DFT (r2SCAN) run on Rb2Cd2TeO6 (C2/m) finished: Bader partial charge averaged over Rb sites = 0.86 e, Bader partial charge averaged over Cd sites = 1.29 e, Bader partial charge averaged over Te sites = 3.32 e, Bader partial charge averaged over O sites = -1.27 e